HSE06 on r²SCAN geometries run on Si (Fd-3m, no. 227), B interstitial at the vacancy-type Frank partial, Burgers vector 1/3⟨111⟩, line along ⟨110⟩, fault plane (111), core structure: 5/7 ring, with every atom fourfold, one defect per 15.4 Å of line (remark: the same calculation in r2SCAN missed its lab check) finished: binding energy to the dislocation (positive = attractive) at a Fermi level 0.17 eV above the VBM = 1.87 eV, binding energy to the dislocation (positive = attractive) at a Fermi level 0.92 eV above the VBM = 2.88 eV
r²SCAN on PBEsol geometries run on W (Im-3m, no. 229), P replacing W at a ⟨100⟩ dislocation of edge character, Burgers vector ⟨100⟩, line along ⟨011⟩, glide plane (011), one defect per 8.9 Å of line (remark: this method missed its lab check) finished: defect–dislocation binding energy, positive for attraction = 3.46 eV
dielectric-dependent r²SCAN hybrid on r²SCAN geometries run on AlAs (F-43m, no. 216), Al-site B in the core of the 90° Al-core Shockley partial, Burgers vector 1/6⟨112⟩, line along ⟨110⟩, glide plane (111), core structure: glide set, with the double-period reconstruction, one defect per 16.1 Å of line (remark: the same calculation in r2SCAN missed its lab check in Si) finished: binding energy to the dislocation in charge state 0 (positive = attractive) = 0.65 eV
HSE06 on r²SCAN geometries run on GaN (P63mc, no. 186), Be replacing Ga at a screw-type threading dislocation with a c-type Burgers vector, Burgers vector [0001], line along [0001], lowest core structure found, one defect per 10.4 Å of line (remark: the same calculation in r2SCAN missed its lab check in Si; the core shifts or is rebuilt, so it depends on the defects' spacing) finished: binding energy to the dislocation (positive = attractive) at a Fermi level 1.36 eV above the VBM = 2.47 eV, binding energy to the dislocation (positive = attractive) at a Fermi level 3.07 eV above the VBM = 1.28 eV
HSE06 on r²SCAN geometries run on GaP (F-43m), S on P's site at the Ga core of the 30° Shockley partial, Burgers vector 1/6⟨112⟩, line along ⟨110⟩, glide plane (111), core structure: glide set, with its core atoms paired along the line, one defect per 15.4 Å of line (remark: the same calculation in r2SCAN missed its lab check in Si; includes the potential of a charged line, which depends on the cell) finished: binding energy to the dislocation in charge state +1 (positive = attractive) = 0.42 eV
HSE06 on r²SCAN geometries run on C (Fd-3m), W on C's site at the 90° Shockley partial, Burgers vector 1/6⟨112⟩, line along ⟨110⟩, glide plane (111), core structure: glide set, with the double-period reconstruction, one defect per 10.1 Å of line (remark: the same calculation in r2SCAN missed its lab check in Si) finished: binding energy to the dislocation (positive = attractive) at a Fermi level 0.01 eV above the VBM = 4.94 eV, binding energy to the dislocation (positive = attractive) at a Fermi level 4.81 eV above the VBM = 7.06 eV
r2SCAN meta-GGA run on SiC (F-43m, no. 216), He interstitial at the Si-core Lomer dislocation, Burgers vector 1/2⟨110⟩, line along ⟨110⟩, glide plane (001), core structure: 5/7 ring, one defect per 12.3 Å of line (remark: this method missed its lab check in Si; the crystal between the cell's cores is strongly sheared) finished: binding energy to the dislocation in charge state 0 (positive = attractive) = 1.51 eV
r2SCAN meta-GGA run on InP (F-43m), interstitial Li at the In core of the 30° Shockley partial, Burgers vector 1/6⟨112⟩, line along ⟨110⟩, glide plane (111), core structure: glide set, with its core atoms paired along the line, one defect per 16.7 Å of line (remark: this method missed its lab check in Si; includes the potential of a charged line, which depends on the cell) finished: binding energy to the dislocation in charge state +1 (positive = attractive) = 0.36 eV
RPBE on PBEsol geometries run on Ta (Im-3m, no. 229), interstitial fluorine atom at the 1/2⟨111⟩ screw dislocation, Burgers vector 1/2⟨111⟩, line along ⟨111⟩, one defect per 8.5 Å of line (remark: the same calculation in r2SCAN missed its lab check) finished: defect–dislocation binding energy, positive for attraction = 0.18 eV
dielectric-dependent r²SCAN hybrid on r²SCAN geometries run on ZnO (P63mc, no. 186), single O vacancy at a mixed ⟨c+a⟩ TD, Burgers vector 1/3⟨11-23⟩, line along [0001], glide plane (1-100), lowest core structure found, one defect per 10.4 Å of line (remark: the same calculation in r2SCAN missed its lab check in Si; may not be converged with the cell's size) finished: binding energy to the dislocation in charge state +2 (positive = attractive) = 1.96 eV
r2SCAN meta-GGA run on GaAs (F-43m), interstitial Be at the Ga core of the 90° Shockley partial, Burgers vector 1/6⟨112⟩, line along ⟨110⟩, glide plane (111), core structure: glide set, with the double-period reconstruction, one defect per 16.0 Å of line (remark: this method missed its lab check in Si; includes the potential of a charged line, which depends on the cell) finished: binding energy to the dislocation (positive = attractive) at a Fermi level 0.21 eV above the VBM = 1.44 eV, binding energy to the dislocation (positive = attractive) at a Fermi level 0.82 eV above the VBM = 1.29 eV
dielectric-dependent r²SCAN hybrid on r²SCAN geometries run on BN (F-43m), interstitial Mg at the perfect screw dislocation, Burgers vector 1/2⟨110⟩, line along ⟨110⟩, lowest core structure found, one defect per 10.2 Å of line (remark: the same calculation in r2SCAN missed its lab check in Si) finished: Eb to the dislocation (Eb > 0 attractive), EF at midgap, q_core = 0, q_bulk = +2 = 7.82 eV
DFT (PBEsol) run on Au (Fm-3m), interstitial He at the 1/2⟨110⟩ 60° dislocation, Burgers vector 1/2⟨110⟩, line along ⟨110⟩, glide plane (111), one defect per 8.7 Å of line (remark: the same calculation in r2SCAN missed its lab check in other metals) finished: defect–dislocation binding energy, positive for attraction = 1.11 eV